Calculated properties

Formula, Space group, Case, Theory, Remark, Quadrupole coupling eQVzz/h of ⁸⁷Sr [MHz], Net spin on the atom (in its Voronoi cell) [electrons]
tetragonal SrTiO3, I4/mcm, "Al_Ti, charge 0, spin 1/2, about C1 symmetry, nucleus: Sr with 12 O at 2.65 to 2.86 Å, 2.79 Å from the atom with the most spin, mean of 2 alike", PBEsol on HSE06 geometries, this charge is never the stable one; some of the distortion may be the host's own, 3.91, -0.001